MgAl2SnO6 in P-3m1
functional: r²SCAN+D3(BJ)
D_calc: 4.406 g cm⁻³
nearest-neighbor distance averaged over all atoms: 1.872 angstrom
length of lattice vector a: 3.077 angstrom
unit-cell edge length c: 13.46 angstrom
Al-site bond length averaged over the 4 nearest neighbours: 1.815 angstrom

rhombohedral PtCo₃Sc₂ in R3̄m
functional: HSE06
total magnetic moment per atom: 0.59 μB per atom

rhombohedral Sc₂O₃ in R3̄, lattice parameters set to In₂O₃ values
functional: DD-r²SCANH
computed VBM–CBM gap: 6.64 eV
experiment: unstrained Sc2O3 (cubic, Ia-3): band gap = 6.0 eV

Nb3WS8 in R-3m
functional: r²SCAN+D3(BJ)
remark: doubtful: the cell and its end members may not have kept one structure
alloy formation enthalpy from the R3̄m parent compounds NbS₂ and WS₂: 7.651 meV atom⁻¹

tetragonal PbZnTi₂ in P4/mmm, lattice parameters set to Ti₂ZnGa values
functional: r²SCAN
nearest-neighbor distance averaged over all atoms: 2.769 angstrom
Pb-site bond length averaged over the 12 nearest neighbours: 2.788 angstrom

tetragonal Mg₂CaNP in P4/mmm
functional: MS2
formation energy from the elements: -0.88 eV/atom

rhombohedral InHgPTe in R3m
functional: PET-MAD-S 1.6 (machine-learned potential)
lowest zone-center optical phonon frequency (negative if imaginary): 31.98 cm^-1

Co2NiAl in P4/mmm
functional: PET-OMat-S (machine-learned potential)
remark: without LO-TO splitting
highest Γ-point phonon frequency: 341 cm^-1